First-principles data

PBEsol gives CrTiC2 (R-3m, #166) (under biaxial strain of -0.8% in the (11-20) plane) a DOS near E_F (about ±0.2 eV) of 0.483 states/eV per atom, an average Fermi velocity of 2.875 10⁵ m/s, an energy difference ΔE with respect to the unstrained lattice of 2.511 meV per atom and a half-trace of the in-plane stress tensor (compression negative) of -5.367 GPa.
PBE gives an atomically thin sheet of TaSbBr a DOS near E_F (about ±0.2 eV) of 0.599 states/eV per atom.
PBE+U gives NbSnSr2O6 (P4/mmm, #123) a DOS near E_F (about ±0.2 eV) of 0.302 states/eV per atom.
RPBE gives an atomically thin sheet of Mo3WSeTe7 (+1.5% in-plane biaxial strain) a DOS near E_F (about ±0.2 eV) of 0.279 states/eV per atom.
r²SCAN gives NiTiSi2 (P4/mmm, #123) a DOS near E_F (about ±0.2 eV) of 0.458 states/eV per atom.
AM05 gives Ni2Ru3CoSi3 (I-4m2, #119) a DOS near E_F (about ±0.2 eV) of 1.168 states/eV per atom, a spin polarization P close to the Fermi level of -16.79 % and a largest single-site spin moment (m_max) of 0.767 Bohr magnetons.
r²SCAN gives PdAuPb4 (I422) (+2.4% biaxial strain in the (001) plane) a DOS near E_F (about ±0.2 eV) of 0.446 states/eV per atom and a half-trace of the in-plane stress tensor (compression negative) of 1.664 GPa.
WC predicts that BiInPd4Y4 (P4/m, #83) has a DOS near E_F (about ±0.2 eV) of 0.640 states/eV per atom.
SCAN gives AgW3Ta (Cm, #8) a DOS near E_F (about ±0.2 eV) of 0.613 states/eV per atom.
PBEsol predicts that RuSnPb2O6 (P4/mmm, #123) has a DOS near E_F (about ±0.2 eV) of 0.357 states/eV per atom, a spin polarization P close to the Fermi level of 10.79 % and a largest single-site spin moment (m_max) of 0.788 Bohr magnetons.
r²SCAN gives NiVHf2Si4 (Pm, #6) a DOS near E_F (about ±0.2 eV) of 0.520 states/eV per atom.
PBEsol+D3 gives CuPt-ordered Ga2AsSb (uniaxial strain ε = -1.5% along [0001]) a DOS near E_F (about ±0.2 eV) of 0.026 states/eV per atom.